Task: estimate the HSE06 ΔSCF on r2SCAN+rVV10 geometries result for a surface O atom (bonded to H and Si, and to Al of the adsorbate; 0.3 Å below the adsorbate-free surface's top heavy atom) beside intact adsorbed AlCl3 on dried amorphous SiO2, with strained, exposed Si and 1.4 free OH per nm² (coverage 0.69 per nm²) (remark: its lab check passed, but had no case like this; one small patch, and a learned potential made the glass; the surface is metastable, as it has a lower form; at best metastable, as a reacted form is lower).
Answer: core-level O 1s binding energy (from the vacuum level of the adsorbate-free surface, calibrated to one measured line) 540.42 eV and core-level O 1s binding-energy shift (relative to the substrate's own line) 2.26 eV